Computed values

Task: estimate the DFT-r2SCAN result for the omega-phase Ti(11-20) surface (t_film = 9.1 Å).
Answer: DOS near EF (about ±0.2 eV) 1.468 states/eV per atom